Simulation summary

Rh₂Cu (#164), zinc on the copper site, 1 in 9 | r2SCAN meta-GGA | substitutional energy: -0.77 eV
YFe₄Ni₈ (#12) | r2SCAN meta-GGA | a: 9.525 Å | unit-cell parameter b: 8.290 Å | lattice parameter c: 4.690 Å
CaPtSn (#157), neutral carbon in an interstitial position, 27-atom cell | GAM | DOS near E_F (about ±0.4 eV): 0.482 states/eV per atom
Sn₂Si₆C₇Ge (#8), nitrogen on the carbon site (site 2 of 7), 1 in 14 | rev-vdW-DF2 | DOS near E_F (about ±0.4 eV): 0.117 states/eV per atom
ordered In₀.₂₅Al₀.₇₅P₀.₅Sb₀.₅ (#156) | SCAN+rVV10 (remark: doubtful: it includes the strain energy of another functional's geometry) | E_f: -0.29 eV/atom
Ba4Sr3CaBi4 (I-42m) | r2SCAN meta-GGA | ρ_calc: 5.558 g/cm^3 | mean nearest-neighbour distance: 3.568 Å | a: 7.311 Å | lattice parameter c: 18.88 Å | average distance d_avg from Ca to the 8 nearest atoms: 3.577 Å | average distance d_avg from Sr to the 8 nearest atoms: 3.590 Å
NbN (I41md), (110) surface, 5.1 Å film | HSE06 hybrid DFT | electron affinity: 2.46 eV
LaCo₂Ga₅ (010) surface (#71), 10.2 Å film | r2SCAN meta-GGA | mean nearest-neighbour distance: 2.420 Å | z_max − z_min of the slab's atomic positions: 9.287 Å | minimum interatomic distance: 2.253 Å
Co₄B₆O₁₃ (#217), iron on the cobalt site, 1 in 8 | HSE06 hybrid DFT (remark: not the ground state; doubtful: it includes the strain energy of another functional's geometry) | substitutional energy: 0.58 eV
In₆Sn₇ (101̄1) surface (#166), 10.9 Å film | WC (remark: doubtful: it includes the strain energy of another functional's geometry) | specific surface energy: 0.38 J/m^2
AuIn (#11), neutral gold-on-indium antisite, 24-atom cell | r2SCAN meta-GGA | average outward displacement of the defect's nearest neighbors: -0.003 Å | maximum change in position of a host atom: 0.048 Å
ordered SrAs₂.₅P₀.₅ (#8) | DFT (PBEsol) | E_f: -0.61 eV/atom